Simulation summary

Compound & Case & Theory & e²qQ/h of ²⁷Al [MHz] & Spin density integrated over the atom's Voronoi cell [electrons] \\
\hline
wurtzite AlN & technetium dopant on an aluminum site, charge +2, spin 1, about C3v symmetry, nucleus: Al with 4 N at 1.86 to 1.96 Å, 3.18 Å from the atom with the most spin, mean of 6 alike & DD-PBE0 on HSE06 geometries & 8.11 & 0.010 \\